Simulation summary

LAK gives Ga₃B₅N₇P [P3m1] a mh* (harmonic average over directions) of 0.345 mₑ.

TASK predicts that C₆H₂B₂Cl₂O₄ [P1̄] (at 1 GPa) (remark: doubtful) has a mh* (harmonic average over directions) of 1.828 mₑ.

PBEsol+D3(BJ) predicts that K2Al2S3Te [C2] (on the lattice of Ag2Al2S3Te) has a mh* (harmonic average over directions) of 0.872 mₑ.

AM05 predicts that Ca₂TeF₂ [P3̄m1] ((112̄0) biaxial strain, ε∥ = -1.5%, ε⊥ = 0) (remark: doubtful) has a mh* (harmonic average over directions) of 0.610 mₑ.

DFT (r2SCAN) predicts that Cd2As3I [C2/c] (+2% biaxial strain in the (010) plane, other dimensions held) has a mh* (harmonic average over directions) of 0.596 mₑ, an energy difference ΔE with respect to the unstrained lattice of 5.446 meV atom⁻¹ and an average in-plane normal stress (+ tensile, − compressive) of 1.720 GPa.

MVS gives In₃Ga₅P₅As₃ [Pmm2] a mh* (harmonic average over directions) of 0.295 mₑ and a median energy of optical excitations of 5.057 eV.

rev-vdW-DF2 gives La2PbI2 [R-3m] (+0.5% biaxial strain in the (001) plane) (remark: doubtful: the gap is so narrow that the bands may be inverted) a mh* (harmonic average over directions) of 0.614 mₑ.

rVV10 predicts that C₆H₄Br₂S [P2₁/c] (at 1.5 GPa) has a mh* (harmonic average over directions) of 2.065 mₑ.

GLLB-SC gives Zn₄S₂SeTe [P3m1] (-1% axial strain in the [0001] direction) a mh* (harmonic average over directions) of 0.319 mₑ.

DFT (PBEsol) gives Pb₃MgS₄ [P4/mmm] (remark: doubtful: the gap is so narrow that the bands may be inverted) a mh* (harmonic average over directions) of 0.101 mₑ.

EV93 gives Ag2HgSiSeTe3 [P1] (remark: doubtful) a mh* (harmonic average over directions) of 0.390 mₑ.

DFT (PBEsol) gives Mg2Ga2O5 [P63/mmc] (on the lattice of Mg2In2O5) (remark: doubtful) a mh* (harmonic average over directions) of 4.096 mₑ.

DFT (PBEsol) predicts that HfZrSiO6 [P3m1] (remark: doubtful) has a mh* (harmonic average over directions) of 1.302 mₑ.

DFT (r2SCAN) predicts that C₈H₂Cl₄O₄ [C2/m] (at 4.5 GPa) (remark: doubtful) has a mh* (harmonic average over directions) of 3.344 mₑ.

DFT (r2SCAN) predicts that Cd₄Mg₂SeTe₅ [Cm] has a mh* (harmonic average over directions) of 0.292 mₑ.

DFT (r2SCAN) predicts that InSbF₆ [C2/m] (remark: doubtful) has a mh* (harmonic average over directions) of 1.291 mₑ.

LDA (VWN) predicts that rock-salt RbF [Fm3̄m] (remark: doubtful) has a mh* (harmonic average over directions) of 2.724 mₑ.

DFT (r2SCAN) gives Na2MgH4 [I4/mmm] (remark: doubtful) a mh* (harmonic average over directions) of 1.043 mₑ, a c11 of 65.31 GPa, a Voigt-Reuss-Hill Poisson ratio ν_VRH of 0.188, a polycrystalline shear wave velocity of 4.229 km s⁻¹ and a Debye temperature derived from elastic moduli of 602.1 K.

DFT (r2SCAN) predicts that MgCdZn₄Te₆ [P3m1] has a mh* (harmonic average over directions) of 0.343 mₑ.

DFT (LDA) gives Cs₆BiSbSe₆ [R3m] a mh* (harmonic average over directions) of 1.402 mₑ.

non-SCC DFTB+LJ (tight binding) predicts that C₁₀H₁₂N₂ [P2₁/c] (at 1.5 GPa) (remark: doubtful) has a mh* (harmonic average over directions) of 9.262 mₑ.

DFT (PBEsol) predicts that ordered In₀.₅Sc₀.₅N [P3m1] has a mh* (harmonic average over directions) of 0.237 mₑ, a G_Hill of 61.84 GPa, an aggregate Young's modulus Y (VRH) of 163.9 GPa, a max. Γ phonon freq. (computed cell) of 603.3 cm⁻¹, an energy relative to the P3̄m1 ordering with 50% unlike pairs of 3.728 meV atom⁻¹ and a Voigt-Reuss-Hill Poisson ratio ν_VRH of 0.325.

DFT (PBEsol) predicts that LiHg₂GaTe₄ [I4̄] has a mh* (harmonic average over directions) of 0.169 mₑ.

DFT (PBEsol) gives Pb₆STe₅ [C2/m] (remark: doubtful) a mh* (harmonic average over directions) of 0.103 mₑ.